DFT results

| formula | system | functional | remark | energy of the initial state relative to the neutral dangling bond alone and HF in the gas [eV] |
|---|---|---|---|---|
| DB_Si (back-bonded to 1 Ge + 1 O + 1 Si) in the near-interface region of SiO2/Si0.5Ge0.5(001) with Si0.5Ge0.5 strained in plane to Si | 0.7 Å into the Si0.5Ge0.5 from interface 2, total charge 0, reaction: Si• + HF → Si-F + H | HISS | one path at one site in one model; the released atom ends up bonded, not free; an end point may not be fully relaxed; the path dips below its start; not checked against measurements | 0.46 |